Crystal, Space group, Functional, Remark, Energy difference ΔE with respect to the P3221 phase [meV/atom]
β-quartz SiO₂, -, HSE06, doubtful: it includes the strain energy of another functional's geometry, 2.74
β-quartz GeO2, P6222, LDA, -, 102.3
S, P3₁21, PBE, doubtful: it includes the strain energy of another functional's geometry, 0.11
tetragonal rutile SnO₂, -, PBE+D3, doubtful: it includes the strain energy of another functional's geometry, -351.5
AlBiO4, P3121, PBEsol, -, 0.00
Se, Pm-3m, PET-MAD-S 1.6 (machine-learned potential), doubtful: it includes the strain energy of another functional's geometry, 240.5